Sc3FeZn2 [P4/mmm] was studied in r²SCAN, where its mean interband ε2 from 800 to 2500 nm equals 20.

ScAgIn [P-62m] was studied in r²SCAN (remark: metallic, and in good metals electrons carry most of the heat), where its bulk over shear modulus equals 1.96, its longitudinal sound speed equals 4.49 km/s, its transverse sound speed equals 2.48 km/s, its mean sound speed equals 2.76 km/s, its Debye temperature equals 300 K and its minimum lattice thermal conductivity equals 0.70 W/(m K).

Zr5AlSn3 [P63/mcm] was studied in r²SCAN, where its field gradient Vzz (Al) equals 0.67 ×10²¹ V/m², its field gradient's asymmetry (Al) equals 0.00, its quadrupole coupling size (Al) equals 2.36 MHz, its highest NQR line (Al) equals 0.708 MHz, its field gradient Vzz (Sn) equals -9.17 ×10²¹ V/m² and its field gradient's asymmetry (Sn) equals 0.52.

Within r²SCAN, Y10Al3Bi3 [P-62m] is found to have a bulk modulus of 61 GPa.

Ca2MnIr3Si4 [P-4m2] was studied in r²SCAN, where its plasma frequency equals 3.83 eV, its rms Fermi velocity equals 4.34 ×10⁵ m/s, its resistivity times mean free path equals 15.7 ×10⁻¹⁶ Ω m², its lowest plasma frequency equals 1.43 eV, its highest plasma frequency equals 4.58 eV and its resistivity times mean free path along best axis equals 11.1 ×10⁻¹⁶ Ω m².

LaY2Co9 [R-3m] was studied in HSE06, where its theoretical band gap equals 0.0 eV.

Within r²SCAN, Ca2PtGaO6 [P21/c] is found to have a nearest neighbours (Ga–O) of 1.96 Å, a nearest neighbours (Pt–O) of 1.98 Å and a nearest neighbours (Ca–O) of 2.30 Å.

Fr2RuBr6 [Fm-3m] was studied in r2SCAN+rVV10, where its formation energy equals -1.2 eV per atom.